Task: estimate the HSE06-D3(BJ)//r2SCAN+rVV10 result for the reaction O-H* + AlH3(NMe3) → O-AlH2(NMe3)* + H2 (first ligand exchange) on SiO2(101) (α-cristobalite, 4.9 single silanols/nm²) (cell area 1.63 nm²).
Answer: calculated gap of the thin slab with its surface states (before the step) 7.75 eV, highest occupied level of the slab (before the step, relative to vacuum) -9.19 eV, lowest unoccupied level of the slab (before the step, relative to vacuum) -1.44 eV, calculated gap of the thin slab with its surface states (after the step, with any gaseous product gone) 6.71 eV, highest occupied level of the slab (after the step, with any gaseous product gone, relative to vacuum) -7.56 eV and lowest unoccupied level of the slab (after the step, with any gaseous product gone, relative to vacuum) -0.85 eV